Computed values

DFT (PBEsol) gives tetragonal InSb₂O₄Br (space group #123) a cell volume per atom of 15.5 Å^3/atom.
r2SCAN-L predicts that the (11-20) surface of ScPdSi (space group P-6m2) (10.6 Å film) (remark: doubtful: the cells may differ in a second way, such as a distortion that only some of them made, so their differences needn't come from the stated change) has a WF of 4.13 eV.
MACE-MPA-0 (machine-learned potential) gives rhombohedral AlGaIrCa(112̄0) surface (space group #160) (17.1 Å film) a surface energy γ of 0.99 J m-2.
hybrid DFT (HSE06) predicts that HfVO4 (space group C2/m) has a unit-cell parameter a of 12.68 Å, a b lattice parameter of 3.859 Å and a c-axis length of 6.641 Å.
hybrid DFT (HSE06) gives trigonal Pd₂ScMg₂(101̄1) surface (space group #164) (12.7 Å film) a theoretical VBM–CBM gap of 0.00 eV.
DFT (r2SCAN) gives tetragonal VBi₂SbO₈ (space group #82) a Debye temperature ΘD from the average sound velocity of 300.1 K.
DFT (r2SCAN) gives Sr3CoC3N3 (space group P63/m) a directionally averaged hole effective mass (harmonic mean) of 3.403 m0.
DFT (r2SCAN) gives RbAgHgSe2 (space group C2/m) a directionally averaged hole effective mass (harmonic mean) of 0.602 m0.
PET-OMat-S (machine-learned potential) gives orthorhombic VSe (vanadium monoselenide) (space group #62) a formation enthalpy of -0.54 eV per atom.
DFT (r2SCAN) gives a film, in (110) orientation, of Ga₂IrSc (about 8 Å thick (on the ordered crystal's own axes)) a WF of 3.53 eV.
DFT (PBEsol) gives ScBi2InO6 (space group R3) a polycrystalline shear modulus in the Voigt-Reuss-Hill approximation of 41.97 GPa, a polycrystalline Young's modulus (Hill) of 111.3 GPa, a single-crystal elastic constant C11 of 198.5 GPa and a single-crystal elastic constant C12 of 118.9 GPa.
HISS predicts that the (10-11) surface of Ta3Nb4Co6 (space group R-3m) (12.6 Å film) has a theoretical VBM–CBM gap of 0.00 eV.
DFT-LDA predicts that tetragonal Pb₄Zr₃HfMg₈ (space group #139) (remark: doubtful: it includes the strain energy of another functional's geometry) has an enthalpy of mixing ΔH_mix from the P4/mmm end members Mg₂HfPb and Mg₂ZrPb of -0.293 meV per atom.
DFT (PBEsol) gives cubic PuGe₃(1 1 1) surface (space group #221) (7.2 Å film) (remark: not the ground state) a net spin moment of 1.32 μB per atom.
DFT (r2SCAN) gives monoclinic Gd₂SCl₄(0 0 1) surface (space group #15) (3.4 Å film) a theoretical VBM–CBM gap of 2.38 eV.
r2SCAN+SOC predicts that the (110) surface of Ti2Mo2Rh (space group I4/mmm) (6.6 Å film) (remark: doubtful: it includes the strain energy of another functional's geometry) has a surface energy γ of 2.63 J m-2.
DFT (r2SCAN) gives rhombohedral Bi₄GaAl₃Cd₄Te₄ (space group #160) an enthalpy of mixing ΔH_mix from the R3m end members CdGaBiTe and CdAlBiTe of 1.007 meV per atom.
DFT (r2SCAN) predicts that tetragonal LiBS₂ (lithium metathioborate) (space group #122) has a me* of 0.42 m0.
r2SCAN+D3(BJ)-ATM predicts that a neutral native Tl interstitial in rhombohedral Tl₂ScKI₆ (space group #146) (30-atom cell) has a net magnetic moment of the simulation cell (spin only) of 1 Bohr magnetons and a max. atomic spin moment ms of 0.570 Bohr magnetons.
hybrid DFT (HSE06) predicts that orthorhombic MgSrSi (space group #62) has a theoretical largest Eg near the Fermi energy of 0.449 eV and a theoretical E_LUMO − E_HOMO of 0.449 eV.
TM predicts that orthorhombic NiPt₂TiZr₂Ge₃ (space group #44) (remark: doubtful: it includes the strain energy of another functional's geometry) has an enthalpy of mixing ΔH_mix from the Imm2 end members Ti₃Pt₂NiGe₃ and Zr₃Pt₂NiGe₃ of 13.18 meV per atom.
r2SCAN+SOC predicts that a Zn atom occupying an Al lattice site in tetragonal AlPt₅Si (space group #123) (1 in 4) has an average DOS within approximately ±0.4 eV of the Fermi level of 0.473 states/eV per atom.
DFT (r2SCAN) gives the (110) surface of Ba2CdTeO6 (space group Fm-3m) (5.9 Å film) a surface energy γ of 1.10 J m-2.
r2SCAN+rVV10 gives monoclinic PdTeO₃ (space group #11) a me* of 0.64 m0.
r2SCAN+D3(BJ) gives a neutral vacant La site in rhombohedral W₂ZnLa₂Ba₂O₁₂ (space group #148) (38-atom cell) a net magnetic moment of the simulation cell (spin only) of 3 Bohr magnetons and a max. atomic spin moment ms of 0.758 Bohr magnetons.
DFT (PBEsol) predicts that a neutral vacant Se site (site 1 of 2) in tetragonal Pb₄SSe₃ (space group #123) (32-atom cell, from the pure elements) has an E_f of 2.12 eV.
DFT (PBEsol) gives a Sb atom occupying a Mg lattice site in monoclinic Cd₃Mg₂STe₄ (space group #8) (1 in 6) a net magnetic moment of the simulation cell (spin only) of 0.998 Bohr magnetons and a max. atomic spin moment ms of 0.247 Bohr magnetons.
DFT (r2SCAN) predicts that tetragonal Ga₄Ru₅Mn(1 1 0) surface (space group #123) (8.4 Å film) (remark: doubtful) has a WF of 4.69 eV.
r2SCAN+D3(BJ)-ATM predicts that an Al atom occupying a Zn lattice site in monoclinic Sn₂Zn₂Rb₃Cs (space group #6) (1 in 8) (remark: doubtful: it includes the strain energy of another functional's geometry) has a substitution energy of 0.49 eV.
MS1 gives hexagonal LaH₃O₃(0001) surface (3.8 Å film) an IP of 5.99 eV.
hybrid DFT (HSE06) predicts that a neutral native O interstitial in trigonal PbCoIrO₆ (space group #149) (27-atom cell, from the pure elements) (remark: doubtful: it includes the strain energy of another functional's geometry) has an E_f of 0.52 eV.
DFT (PBEsol) gives a neutral native F interstitial in rhombohedral MnHgF₆ (space group #148) (32-atom cell, from the pure elements) an E_f of 1.00 eV.